Simulation summary

Q: What does DFT-PBEsol give for orthorhombic CdZn5GeO8 (space group Immm) (lattice parameters set to Zn5CdSnO8 values)?
A: The electron effective mass is 0.19 m0.

Task: estimate the DFT (LDA) result for tetragonal CuKC2 (space group P4/mmm).
Answer: electron effective mass 0.56 m0

Task: estimate the DFT-r2SCAN result for orthorhombic MnNa2S2 (space group Ibam) (remark: not the ground state).
Answer: electron effective mass 1.83 m0

Task: estimate the GAM result for monoclinic lithium zinc silicate (Li2ZnSiO4) (space group C2/m).
Answer: electron effective mass 0.44 m0

Q: What does DFT-r2SCAN give for Ba2BiNbO6 (space group P-1)?
A: The electron effective mass is 0.50 m0.

Task: estimate the DFT-r2SCAN result for rhombohedral NbLi7O6 (space group R3).
Answer: electron effective mass 2.79 m0

Task: estimate the DFT-PBEsol result for monoclinic AuAg2TlS2 (space group C2/c).
Answer: electron effective mass 0.27 m0

Q: What does PBEsol+D3(BJ) give for a sheet of InSe (+1.6% uniaxial strain along a shortest lattice vector)?
A: The electron effective mass is 0.17 m0.

Task: estimate the DFT-r2SCAN result for orthorhombic Zn2HgCdTe4 (space group Amm2) (Cm ordering, 46% unlike pairs).
Answer: electron effective mass 0.07 m0

Task: estimate the rVV10 result for C6H12N2O4Sn (space group C2/c) (remark: doubtful).
Answer: electron effective mass 6.47 m0

Q: What does DFT-PBEsol give for trigonal GaAl6ScAs8 (space group P3m1) (remark: doubtful)?
A: The electron effective mass is 1.36 m0.

Q: What does optPBE-vdW give for triclinic Zr2HfS5Te (space group P1) (remark: doubtful)?
A: The electron effective mass is 0.61 m0.

Q: What does GLLB-SC give for Ba2YNbO6 (space group Fm-3m) (+1% uniaxial strain along [111])?
A: The electron effective mass is 0.83 m0.

Task: estimate the MS-B86bl result for triclinic C23H12F3NO6Se4 (space group P-1) (lattice parameters set to C23H12F3NO6S4 values) (remark: doubtful).
Answer: electron effective mass 6.12 m0

Q: What does r2SCAN+D3(BJ)-ATM give for monoclinic Ge2H4O2SSe (space group Pc) (at 4 GPa) (remark: doubtful: the result may have an error that comes from the set-up or the analysis)?
A: The electron effective mass is 0.86 m0.

Task: estimate the DFT-PBEsol result for Sn3Si2GeN8 (space group Cm) (at 10 GPa).
Answer: electron effective mass 0.32 m0

Q: What does DFT-PBEsol give for double perovskite tricalcium tungstate (+2.4% strain applied along the [100] axis)?
A: The electron effective mass is 1.07 m0.

Task: estimate the BLYP+D3 result for monoclinic C3H9ClSi (space group P21/m) (at 1.5 GPa) (remark: doubtful).
Answer: electron effective mass 0.58 m0

Q: What does optB88-vdW give for Ca2Al2Te5 (space group P-3m1)?
A: The electron effective mass is 0.16 m0.

Q: What does MVS give for cubic Mo5MgSe8 (space group F-43m) (remark: doubtful: the gap is so narrow that the bands may be inverted)?
A: The electron effective mass is 0.57 m0.

Task: estimate the DFT-r2SCAN result for MgGeO3 (space group Pbca) (-0.75% biaxial strain in the (001) plane).
Answer: electron effective mass 0.39 m0

Task: estimate the DFT-HSE06 result for cubic InScBr6 (space group Fm-3m).
Answer: electron effective mass 0.25 m0

Task: estimate the DFT-r2SCAN result for Al7PAs2Sb4 (space group R3m) (at 2 GPa).
Answer: electron effective mass 0.20 m0

Task: estimate the DFT-r2SCAN result for M'-lutetium tantalate.
Answer: electron effective mass 1.98 m0